Calculated properties

[ωB97M-V/C-PCM//B3LYP-D4] the aqueous cleavage of the W-O bond of WO2(OH)-OWO2OH (a cluster model of WO3) by H2SO4, 3 further explicit waters, etchant at 1 mol/L, its parts already together, a path on which the metal first binds the new group (remark: this method missed its lab check; includes the metal's uptake of water; the metal may hold too few waters; forms with a further bridge, which can be much lower, were left out): G(reactant complex) − G(separated reactants) at 25 °C = -8.9 kJ/mol, activation free energy from the separated reactants to the first transition state (W–O bond formation) at 25 °C = -11.7 kJ/mol, Gibbs free energy of the first intermediate (bond intact, new non-water ligand on the metal) relative to the separated reactants at 25 °C = -54.3 kJ/mol, Gibbs energy at 25 °C of the second transition state, where the tungsten–oxygen bond forms, referenced to infinitely separated reactants = -24.7 kJ/mol, Gibbs free energy change at 25 °C from the separated reactants to the second intermediate, with the bond intact and a new non-water ligand on the metal center = -41.0 kJ/mol, G(TS3, W-O breaking) − ΣG(isolated reactants) at 25 °C = -3.7 kJ/mol
[r²SCAN] (O2)_i in a-InZnO (In:Zn = 1:3), charge -2, as a peroxide ion, with O bonded to Zn at 1.98 Å, Zn at 2.09 Å, Zn at 2.15 Å, and O bonded to Zn at 1.91 Å, Zn at 2.08 Å (remark: a learned potential made the glass): bond distance R_O–O = 1.492 Å, highest local vibrational mode frequency of the defect (harmonic, frozen host) = 847 cm-1, avg. Bader charge per atom of that O = -0.71 e
[r²SCAN] Σ75 (7-51)[11-2] symmetric tilt grain boundary in diamond-cubic Ge (remark: not checked against measurements): work of separation W_sep to relaxed, clean crystal surfaces = 1.98 J m⁻², perfect-crystal cleavage energy for the planes of the boundary = 2.40 J m⁻²
[r²SCAN] Ge2Hf3 (P4/mbm, tetragonal), r2SCAN structure: ρλ along the a axis at constant λ = 18.3 ×10⁻¹⁶ Ω m², ρ₀λ product along c (constant mean free path approximation) = 13.0 ×10⁻¹⁶ Ω m², resistivity scaling figure of merit ρλ (constant-λ approximation, from orientation-averaged σ) = 16.1 ×10⁻¹⁶ Ω m²
[transition-state theory on HSE06-D3(BJ)//r2SCAN+rVV10] amorphous Al2O3 film surface with an areal OH density of 7.2/nm², HfCl4 adsorbed on a full inhibitor layer of ethanol (bound by EtOH + OH* → C2H5O* + H2O; 5.4 per nm²), 1.11 nm² cell, gas at 10 Pa (remark: not checked against measurements; one patch of a glass that a learned potential made; the slab has a lower form; with estimated vibrations): log10 of the fractional coverage of physisorbed or chemisorbed intact molecules in equilibrium with the gas at 250 °C, not counting reactions = -3.9
[rev-vdW-DF2] reaction Ru(EtCp)(dmpd)* + O* → Ru(CH3C(CH)CHC(CH2)CH3)(EtCp)* + OH* on Ru(0001) precovered with 7.5 O per nm², 1.59 nm² cell, dmpd: 2,4-dimethylpentadienyl (remark: this method missed its lab check on clean surfaces' barriers): activation barrier with respect to the separately adsorbed reactants = 0.76 eV
[a collision-limit estimate on ωB97M-V//PBE0-D3(BJ)] gas-phase reaction BCl2(OH) → BCl(OH) + Cl (remark: not checked against measurements): upper bound on log10(k∞/s⁻¹) at 200 °C = -39.2, upper bound on log10(k∞/s⁻¹) at 300 °C = -29.4, upper bound on log10(k∞/s⁻¹) at 400 °C = -22.5
[rev-vdW-DF2//r2SCAN+rVV10] fluorinated anatase TiO2(101), with 10.3 F per nm², reaction TiCl4* → Ti vacancy + TiCl4(g) at a top Ti atom (originally bonded to 4 O and 2 F), 1.16 nm² cell (remark: not checked against measurements; a state may be metastable): etch product desorption energy = 1.61 eV